Calculated properties

EuSnF7 (P21/c) / r2SCAN / magnitude of the spin contribution to the europium magnetic moment in the presence of SOC: 5.84 Bohr magnetons / net spin magnetisation including spin-orbit coupling: 5.98 μB per formula unit
AcNpO4 (C2/c) / r²SCAN+U / magnitude of the spin contribution to the neptunium magnetic moment in the presence of SOC: 1.67 Bohr magnetons / net spin magnetisation including spin-orbit coupling: 1.87 μB per formula unit
PuRhH₄ (Cmcm, no. 63) / r2SCAN / magnitude of the spin contribution to the plutonium magnetic moment in the presence of SOC: 4.34 Bohr magnetons / net spin magnetisation including spin-orbit coupling: 5.32 μB per formula unit
La₃MnBi₅ (P6₃/mcm, no. 193) / r²SCAN+rVV10 / magnitude of the spin contribution to the manganese magnetic moment in the presence of SOC: 4.21 Bohr magnetons / net spin magnetisation including spin-orbit coupling: 4.06 μB per formula unit
TiHg₂Cd (P4/mmm, no. 123) / r2SCAN / magnitude of the spin contribution to the titanium magnetic moment in the presence of SOC: 1.28 Bohr magnetons / net spin magnetisation including spin-orbit coupling: 1.55 μB per formula unit
LiCuNp₂O₂Se₂ (P4̄m2, no. 115) / r2SCAN / magnitude of the spin contribution to the neptunium magnetic moment in the presence of SOC: 3.17 Bohr magnetons
BiCoPaO₅ (C2/c, no. 15) / r²SCAN+U / magnitude of the spin contribution to the cobalt magnetic moment in the presence of SOC: 2.47 Bohr magnetons
Sr₂PtRuO₆ (C2/m, no. 12) / r2SCAN / magnitude of the spin contribution to the ruthenium magnetic moment in the presence of SOC: 1.24 Bohr magnetons
AgOsCl₂F₆ (Cmmm, no. 65) / r²SCAN+rVV10 / magnitude of the spin contribution to the osmium magnetic moment in the presence of SOC: 1.35 Bohr magnetons / net spin magnetisation including spin-orbit coupling: 2.91 μB per formula unit
Na₂Cu₂PoO₆ (C2/m, no. 12) / r2SCAN / magnitude of the spin contribution to the copper magnetic moment in the presence of SOC: 0.64 Bohr magnetons
Cs₂Y₂UTe₆ (C2/m, no. 12) / r²SCAN+rVV10 / magnitude of the spin contribution to the uranium magnetic moment in the presence of SOC: 2.02 Bohr magnetons
TlOs(SO4)2 (C2/m) / r2SCAN / magnitude of the spin contribution to the osmium magnetic moment in the presence of SOC: 0.49 Bohr magnetons
Rb2PuTa2O7 (I4/mmm) / r2SCAN / magnitude of the spin contribution to the plutonium magnetic moment in the presence of SOC: 4.80 Bohr magnetons / net spin magnetisation including spin-orbit coupling: 5.14 μB per formula unit
Tl3NpBr2F6 (P-3m1) / r2SCAN / magnitude of the spin contribution to the neptunium magnetic moment in the presence of SOC: 1.65 Bohr magnetons / net spin magnetisation including spin-orbit coupling: 1.87 μB per formula unit
Li₂Ag₃NpS₆ (C2/m, no. 12) / r2SCAN / magnitude of the spin contribution to the neptunium magnetic moment in the presence of SOC: 1.78 Bohr magnetons / magnitude of the spin contribution to the sulfur magnetic moment in the presence of SOC: 0.15 Bohr magnetons
Co₄Ni₇Pt (P1̄, no. 2) / r2SCAN / magnitude of the spin contribution to the cobalt magnetic moment in the presence of SOC: 2.03 Bohr magnetons / magnitude of the spin contribution to the nickel magnetic moment in the presence of SOC: 0.78 Bohr magnetons / magnitude of the spin contribution to the platinum magnetic moment in the presence of SOC: 0.34 Bohr magnetons / net spin magnetisation including spin-orbit coupling: 12.88 μB per formula unit
Ni6Pt5Ga (Immm) / r2SCAN / magnitude of the spin contribution to the nickel magnetic moment in the presence of SOC: 0.83 Bohr magnetons / net spin magnetisation including spin-orbit coupling: 6.06 μB per formula unit
Rb₄OsO₄ (I4/m, no. 87) / r2SCAN / magnitude of the spin contribution to the osmium magnetic moment in the presence of SOC: 0.79 Bohr magnetons
Sr₂RhIr₃As₄ (P4̄m2, no. 115) / r2SCAN / magnitude of the spin contribution to the rhodium magnetic moment in the presence of SOC: 0.20 Bohr magnetons / net spin magnetisation including spin-orbit coupling: 0.34 μB per formula unit
FrReF₆ (R3̄m, no. 166) / r2SCAN / magnitude of the spin contribution to the rhenium magnetic moment in the presence of SOC: 0.88 Bohr magnetons / net spin magnetisation including spin-orbit coupling: 1.93 μB per formula unit
FePt5 (P-62m) / r2SCAN / magnitude of the spin contribution to the iron magnetic moment in the presence of SOC: 3.54 Bohr magnetons / magnitude of the spin contribution to the platinum magnetic moment in the presence of SOC: 0.35 Bohr magnetons / net spin magnetisation including spin-orbit coupling: 5.12 μB per formula unit
La₂CoNiSn₄ (Amm2, no. 38) / r2SCAN / magnitude of the spin contribution to the cobalt magnetic moment in the presence of SOC: 1.39 Bohr magnetons
Rb₂EuI₄ (Pbam, no. 55) / r²SCAN+rVV10 / magnitude of the spin contribution to the europium magnetic moment in the presence of SOC: 6.91 Bohr magnetons / net spin magnetisation including spin-orbit coupling: 6.98 μB per formula unit
Cd₂AuPuO₆ (C2/m, no. 12) / r²SCAN+U / magnitude of the spin contribution to the plutonium magnetic moment in the presence of SOC: 2.46 Bohr magnetons / net spin magnetisation including spin-orbit coupling: 2.87 μB per formula unit